{"formula": "Li2BeTiO4", "sg": "Pc", "xc": "HSE06", "theoretical least direct gap [eV]": 6.58}